First-principles data

We ran HSE06 on a (001)-oriented slab of PtCu4 (t ≈ 7 Å, outermost Cu atoms replaced with Co) and found that its work function φ is 4.50 eV.
When the (110) CuSnSb surface (F-43m) (slab thickness = 4.6 Å) is calculated with HISS, the work function φ is 4.73 eV.
We ran HSE06 on the (010) RhCu5Al6 surface (Cmmm) (slab thickness = 12.6 Å) and found that its work function φ is 4.69 eV.
We ran r2SCAN on the (0001) Pt3Sn surface (P6_3/mmc) (slab thickness = 6.9 Å) and found that its work function φ is 5.17 eV.
When the (110) surface of BaZnIn4 (Cmcm) (4.5 Å film) is calculated with r2SCAN, the work function φ is 3.35 eV.
When the (100) surface of SrRh2SiAs (I4mm) (6.2 Å film) is calculated with r2SCAN, the work function φ is 3.87 eV.
When the (100) surface of Sc5Co (C2/m) (20.3 Å film) is calculated with HSEsol, the work function φ is 3.19 eV.
When the (110) surface of MgScAu2 (Fm-3m) (11.7 Å film) is calculated with HSE06, the work function φ is 3.88 eV.